{"formula": "CaRhSn", "sg": "Pnma", "xc": "DFT-r2SCAN", "field gradient Vzz (Ca) [×10²¹ V/m²]": 1.28, "field gradient's asymmetry (Ca)": 0.27, "quadrupole coupling size (Ca) [MHz]": 1.26, "highest NQR line (Ca) [MHz]": 0.268, "field gradient Vzz (Rh) [×10²¹ V/m²]": 5.27, "field gradient's asymmetry (Rh)": 0.40}
{"formula": "La2RuRh3", "sg": "P6_3/mmc", "xc": "DFT-r2SCAN", "field gradient Vzz (La) [×10²¹ V/m²]": 3.81, "field gradient's asymmetry (La)": 0.00, "quadrupole coupling size (La) [MHz]": 19.0, "highest NQR line (La) [MHz]": 4.07, "field gradient Vzz (Ru) [×10²¹ V/m²]": -3.06, "field gradient's asymmetry (Ru)": 0.00}
{"formula": "SrRh2Ga3", "sg": "P6/mmm", "xc": "DFT-r2SCAN", "field gradient Vzz (Sr) [×10²¹ V/m²]": 15.1, "field gradient's asymmetry (Sr)": 0.00, "quadrupole coupling size (Sr) [MHz]": 112, "highest NQR line (Sr) [MHz]": 18.6, "field gradient Vzz (Rh) [×10²¹ V/m²]": 6.35, "field gradient's asymmetry (Rh)": 0.00}
{"formula": "Hg2P3Cl", "sg": "C2/c", "xc": "DFT-r2SCAN", "field gradient Vzz (Cl) [×10²¹ V/m²]": -3.20, "field gradient's asymmetry (Cl)": 0.25, "quadrupole coupling size (Cl) [MHz]": 6.33, "highest NQR line (Cl) [MHz]": 3.20}
{"formula": "Ca6CuGa5", "sg": "Cmmm", "xc": "DFT-r2SCAN", "field gradient Vzz (Cu) [×10²¹ V/m²]": -0.86, "field gradient's asymmetry (Cu)": 0.05, "quadrupole coupling size (Cu) [MHz]": 4.60, "highest NQR line (Cu) [MHz]": 2.30}
{"formula": "VPtAl2", "sg": "P4/mmm", "xc": "DFT-r2SCAN", "field gradient Vzz (V) [×10²¹ V/m²]": 1.19, "field gradient's asymmetry (V)": 0.00, "quadrupole coupling size (V) [MHz]": 1.49, "highest NQR line (V) [MHz]": 0.320, "field gradient Vzz (Al) [×10²¹ V/m²]": 0.75, "field gradient's asymmetry (Al)": 0.30}
{"formula": "RbAcTiSe4", "sg": "P2_1/m", "xc": "r2SCAN+rVV10", "field gradient Vzz (Ti) [×10²¹ V/m²]": -2.74, "field gradient's asymmetry (Ti)": 0.29, "quadrupole coupling size (Ti) [MHz]": 16.4, "highest NQR line (Ti) [MHz]": 3.48}
{"formula": "Ag2Ga5", "sg": "C2/m", "xc": "DFT-r2SCAN", "field gradient Vzz (Ag) [×10²¹ V/m²]": -4.64, "field gradient's asymmetry (Ag)": 0.30}
{"formula": "CaGdCuSe2S", "sg": "Cmcm", "xc": "DFT-r2SCAN", "field gradient Vzz (Se) [×10²¹ V/m²]": 9.45, "field gradient's asymmetry (Se)": 0.25, "field gradient Vzz (S) [×10²¹ V/m²]": 4.92, "field gradient's asymmetry (S)": 0.73, "quadrupole coupling size (S) [MHz]": 8.26, "highest NQR line (S) [MHz]": 4.48}
{"formula": "Au4GaBi2Sb", "sg": "P2/m", "xc": "DFT-r2SCAN", "field gradient Vzz (Ga) [×10²¹ V/m²]": -4.00, "field gradient's asymmetry (Ga)": 0.73, "quadrupole coupling size (Ga) [MHz]": 16.5, "highest NQR line (Ga) [MHz]": 8.96, "field gradient Vzz (Sb) [×10²¹ V/m²]": 6.24, "field gradient's asymmetry (Sb)": 0.47}
{"formula": "Mg6RhCu5", "sg": "Cmmm", "xc": "DFT-r2SCAN", "field gradient Vzz (Rh) [×10²¹ V/m²]": 1.33, "field gradient's asymmetry (Rh)": 0.37}
{"formula": "Y2Ni3P", "sg": "Fmmm", "xc": "DFT-r2SCAN", "field gradient Vzz (P) [×10²¹ V/m²]": 0.10, "field gradient's asymmetry (P)": 0.53}
{"formula": "V2Zn", "sg": "P21/m", "xc": "DFT-r2SCAN", "field gradient Vzz (Zn) [×10²¹ V/m²]": 3.89, "field gradient's asymmetry (Zn)": 0.28, "quadrupole coupling size (Zn) [MHz]": 11.5, "highest NQR line (Zn) [MHz]": 3.39}
{"formula": "SrLaMg2Ru", "sg": "P4/mmm", "xc": "DFT-r2SCAN", "field gradient Vzz (Ru) [×10²¹ V/m²]": 15.8, "field gradient's asymmetry (Ru)": 0.00, "quadrupole coupling size (Ru) [MHz]": 176, "highest NQR line (Ru) [MHz]": 52.8}
{"formula": "CuSnAsS4", "sg": "Imma", "xc": "DFT-r2SCAN", "field gradient Vzz (As) [×10²¹ V/m²]": -1.84, "field gradient's asymmetry (As)": 0.54, "quadrupole coupling size (As) [MHz]": 13.8, "highest NQR line (As) [MHz]": 7.24}
{"formula": "LaRhAg", "sg": "Pmma", "xc": "DFT-r2SCAN", "field gradient Vzz (Ag) [×10²¹ V/m²]": -10.6, "field gradient's asymmetry (Ag)": 0.91}
{"formula": "Y4CuO7", "sg": "C2/m", "xc": "DFT-r2SCAN", "field gradient Vzz (Cu) [×10²¹ V/m²]": -1.64, "field gradient's asymmetry (Cu)": 0.18, "quadrupole coupling size (Cu) [MHz]": 8.73, "highest NQR line (Cu) [MHz]": 4.39}
{"formula": "RbAgHfTe3", "sg": "P21/m", "xc": "r2SCAN+rVV10", "field gradient Vzz (Hf) [×10²¹ V/m²]": -10.7, "field gradient's asymmetry (Hf)": 0.18, "quadrupole coupling size (Hf) [MHz]": 869, "highest NQR line (Hf) [MHz]": 186}
{"formula": "CaAg4In8", "sg": "I4/mmm", "xc": "DFT-r2SCAN", "field gradient Vzz (Ca) [×10²¹ V/m²]": 0.07, "field gradient's asymmetry (Ca)": 0.00, "quadrupole coupling size (Ca) [MHz]": 0.069, "highest NQR line (Ca) [MHz]": 0.015, "field gradient Vzz (Ag) [×10²¹ V/m²]": -1.61, "field gradient's asymmetry (Ag)": 0.04}
{"formula": "KLa(CO3)2", "sg": "C2/c", "xc": "DFT-r2SCAN", "field gradient Vzz (K) [×10²¹ V/m²]": -0.93, "field gradient's asymmetry (K)": 0.08, "quadrupole coupling size (K) [MHz]": 1.35, "highest NQR line (K) [MHz]": 0.677, "field gradient Vzz (La) [×10²¹ V/m²]": -3.85, "field gradient's asymmetry (La)": 0.69}
{"formula": "AuTiS2", "sg": "P6_3/mmc", "xc": "DFT-r2SCAN", "field gradient Vzz (Ti) [×10²¹ V/m²]": -3.97, "field gradient's asymmetry (Ti)": 0.00, "quadrupole coupling size (Ti) [MHz]": 23.7, "highest NQR line (Ti) [MHz]": 5.08, "field gradient Vzz (S) [×10²¹ V/m²]": 5.93, "field gradient's asymmetry (S)": 0.00}
{"formula": "Ca5Co2N6", "sg": "C2/c", "xc": "DFT-r2SCAN", "field gradient Vzz (Co) [×10²¹ V/m²]": 4.91, "field gradient's asymmetry (Co)": 0.71, "quadrupole coupling size (Co) [MHz]": 49.9, "highest NQR line (Co) [MHz]": 10.1}
{"formula": "Ti2VZn2", "sg": "C2/m", "xc": "DFT-r2SCAN", "field gradient Vzz (Ti) [×10²¹ V/m²]": -2.07, "field gradient's asymmetry (Ti)": 0.62, "quadrupole coupling size (Ti) [MHz]": 12.4, "highest NQR line (Ti) [MHz]": 2.54, "field gradient Vzz (V) [×10²¹ V/m²]": 4.01, "field gradient's asymmetry (V)": 0.53}
{"formula": "Cs2MgU3O12", "sg": "R-3m", "xc": "DFT-r2SCAN", "field gradient Vzz (Cs) [×10²¹ V/m²]": 1.57, "field gradient's asymmetry (Cs)": 0.00, "quadrupole coupling size (Cs) [MHz]": 0.130, "highest NQR line (Cs) [MHz]": 0.028, "field gradient Vzz (Mg) [×10²¹ V/m²]": 0.49, "field gradient's asymmetry (Mg)": 0.00}